Simulation summary

At the DFT-r2SCAN level, AgAlCaLa (space group #99) (on the lattice of CaMgLaAg) shows a direction-averaged Drude plasma frequency of 2.497 eV, a free-carrier plasma energy in the ab plane of 2.905 eV, an intraband plasma frequency ω$_p$ (E ∥ c) of 1.355 eV, a ρ$_{0λ}$ averaged over transport directions of 30.77 10⁻¹⁶ Ω m², a bulk resistivity × MFP, basal plane of 22.74 10⁻¹⁶ Ω m² and a ρλ product along [001] of 104.7 10⁻¹⁶ Ω m².

At the DFT-PBEsol level, Ag$_3$Al (space group #166) shows a direction-averaged Drude plasma frequency of 7.263 eV, a free-carrier plasma energy in the ab plane of 7.249 eV, an intraband plasma frequency ω$_p$ (E ∥ c) of 7.291 eV, a ρ$_{0λ}$ averaged over transport directions of 10.30 10⁻¹⁶ Ω m², a bulk resistivity × MFP, basal plane of 9.705 10⁻¹⁶ Ω m² and a ρλ product along [001] of 11.74 10⁻¹⁶ Ω m².

At the DFT-r2SCAN level, LaAl3 (space group Pm-3m) shows a direction-averaged Drude plasma frequency of 5.668 eV and a ρ$_{0λ}$ averaged over transport directions of 13.96 10⁻¹⁶ Ω m².

According to DFT-r2SCAN, BGaNSb (space group #156) (+2.4% biaxial strain in the (0001) plane) (remark: doubtful) has a direction-averaged Drude plasma frequency of 2.652 eV, a free-carrier plasma energy in the ab plane of 2.985 eV and a ρλ product along [001] of 91.70 10⁻¹⁶ Ω m².

At the DFT-PBEsol level, MgPd2 (space group Fd-3m) shows a direction-averaged Drude plasma frequency of 6.099 eV and a ρ$_{0λ}$ averaged over transport directions of 8.494 10⁻¹⁶ Ω m².

According to DFT-r2SCAN, Au$_2$BaY (space group #123) (on the lattice of BaCaAu2) has a direction-averaged Drude plasma frequency of 4.588 eV, a free-carrier plasma energy in the ab plane of 4.602 eV, an intraband plasma frequency ω$_p$ (E ∥ c) of 4.562 eV, a ρ$_{0λ}$ averaged over transport directions of 13.01 10⁻¹⁶ Ω m², a bulk resistivity × MFP, basal plane of 12.54 10⁻¹⁶ Ω m² and a ρλ product along [001] of 14.07 10⁻¹⁶ Ω m².

At the DFT-r2SCAN level, AgCa$_3$Sr (space group #221) shows a direction-averaged Drude plasma frequency of 3.423 eV and a ρ$_{0λ}$ averaged over transport directions of 20.83 10⁻¹⁶ Ω m².

At the DFT-PBEsol level, BaGa$_2$H$_2$ (space group #164) (remark: doubtful) shows a direction-averaged Drude plasma frequency of 1.544 eV, a free-carrier plasma energy in the ab plane of 1.625 eV, an intraband plasma frequency ω$_p$ (E ∥ c) of 1.367 eV, a ρ$_{0λ}$ averaged over transport directions of 121.8 10⁻¹⁶ Ω m², a bulk resistivity × MFP, basal plane of 112.0 10⁻¹⁶ Ω m² and a ρλ product along [001] of 147.9 10⁻¹⁶ Ω m².

According to DFT-PBEsol, N$_2$NbV (space group #25) (1 + 1 superlattice) (remark: doubtful) has a direction-averaged Drude plasma frequency of 1.639 eV.

According to DFT-PBEsol, Cu$_3$S$_2$ (space group #155) (on the lattice of Pd3S2) has a direction-averaged Drude plasma frequency of 2.630 eV, a free-carrier plasma energy in the ab plane of 2.839 eV, an intraband plasma frequency ω$_p$ (E ∥ c) of 2.153 eV, a ρ$_{0λ}$ averaged over transport directions of 12.40 10⁻¹⁶ Ω m², a bulk resistivity × MFP, basal plane of 10.54 10⁻¹⁶ Ω m² and a ρλ product along [001] of 19.13 10⁻¹⁶ Ω m².

At the DFT-r2SCAN level, InVZr$_2$ (space group #123) (on the lattice of Zr2TaIn) (remark: doubtful) shows a direction-averaged Drude plasma frequency of 3.094 eV, a free-carrier plasma energy in the ab plane of 3.342 eV, an intraband plasma frequency ω$_p$ (E ∥ c) of 2.526 eV, a ρ$_{0λ}$ averaged over transport directions of 20.38 10⁻¹⁶ Ω m², a bulk resistivity × MFP, basal plane of 17.65 10⁻¹⁶ Ω m² and a ρλ product along [001] of 29.51 10⁻¹⁶ Ω m².

At the DFT-PBEsol level, CSnTi$_3$ (space group #221) shows a direction-averaged Drude plasma frequency of 1.797 eV, a ρ$_{0λ}$ averaged over transport directions of 22.77 10⁻¹⁶ Ω m², a Poisson's ratio from the Hill-averaged bulk and shear moduli of 0.378, a polycrystalline longitudinal sound velocity of 5.969 km/s, a polycrystalline transverse sound velocity of 2.646 km/s and a θ$_D$ from elastic constants of 362.3 K.

According to DFT-r2SCAN, Rh$_3$Ti$_2$Y (space group #123) has a direction-averaged Drude plasma frequency of 2.994 eV, a free-carrier plasma energy in the ab plane of 3.546 eV, a ρ$_{0λ}$ averaged over transport directions of 19.04 10⁻¹⁶ Ω m², a bulk resistivity × MFP, basal plane of 13.95 10⁻¹⁶ Ω m² and a ρλ product along [001] of 70.67 10⁻¹⁶ Ω m².

At the DFT-PBEsol level, HfNbPd (space group P4/nmm) (remark: doubtful) shows a direction-averaged Drude plasma frequency of 4.094 eV and a free-carrier plasma energy in the ab plane of 4.162 eV.

At the DFT-PBEsol level, CdSn$_3$ (space group #139) shows a direction-averaged Drude plasma frequency of 8.886 eV, a free-carrier plasma energy in the ab plane of 8.694 eV, an intraband plasma frequency ω$_p$ (E ∥ c) of 9.257 eV, a ρ$_{0λ}$ averaged over transport directions of 8.286 10⁻¹⁶ Ω m², a bulk resistivity × MFP, basal plane of 8.703 10⁻¹⁶ Ω m² and a ρλ product along [001] of 7.561 10⁻¹⁶ Ω m².

According to DFT-r2SCAN, AgLaSn (space group #139) has a direction-averaged Drude plasma frequency of 2.906 eV, a free-carrier plasma energy in the ab plane of 2.803 eV, an intraband plasma frequency ω$_p$ (E ∥ c) of 3.103 eV, a ρ$_{0λ}$ averaged over transport directions of 17.17 10⁻¹⁶ Ω m², a bulk resistivity × MFP, basal plane of 19.30 10⁻¹⁶ Ω m² and a ρλ product along [001] of 14.07 10⁻¹⁶ Ω m².